[evGW0@r2SCAN] ordered Mg0.25Hg0.75S in C2/m, no. 12, same cell size and shape as MgHg3Se4: calculated lowest direct bandgap = 2.070 eV
[HSEsol] K2NiF4-type Ba2ZrO4, +1% [001] uniaxial strain: calculated lowest direct bandgap = 4.776 eV, optical transition energy (median) = 9.948 eV
[RS-DDH] SiPH6F in R3m: calculated lowest direct bandgap = 8.328 eV
[DD-RSH-CAM] Ca2Ti2SnO8 in C2/m, -1.5% uniaxial strain along [001]: calculated lowest direct bandgap = 6.669 eV
[DSH] Au2N2C2SO in Pm, no. 6, same cell size and shape as Ag2N2C2SO: calculated lowest direct bandgap = 4.231 eV
[LDA] AgZnVO4 in I-4, no. 82: calculated lowest direct bandgap = 2.304 eV
[DD-RSH-CAM] C10H6Cl2N2S2 in P-1, no. 2, at 3 gigapascals: calculated lowest direct bandgap = 4.284 eV
[GGA-PBEsol] ordered Ba0.5Sr0.5SbO3 in Cm, no. 8, same cell size and shape as BaSrBi2O6: calculated lowest direct bandgap = 1.679 eV
[DD-RSH-CAM] WSe2 in P-6m2, -3% biaxial strain in the (0001) plane: calculated lowest direct bandgap = 2.413 eV; vs measured: unstrained WSe2 (2H, P63/mmc): smallest direct gap = 1.78 eV (single crystal, 117 K, A exciton series limit, n = 2 to 5, thickness above 200 nm, exciton absorption series)
[r2SCAN+rVV10] gallium dibromide in C2/m, no. 12: calculated lowest direct bandgap = 2.852 eV
[CAM-B3LYP] B6As5Sb in Pm, no. 6: calculated lowest direct bandgap = 4.681 eV, optical transition energy (median) = 9.307 eV
[HSE06+D3] C8H6Te2 in P21/c, at 2 GPa: calculated lowest direct bandgap = 2.360 eV, directionally averaged hole effective mass (harmonic mean) = 0.769 m_e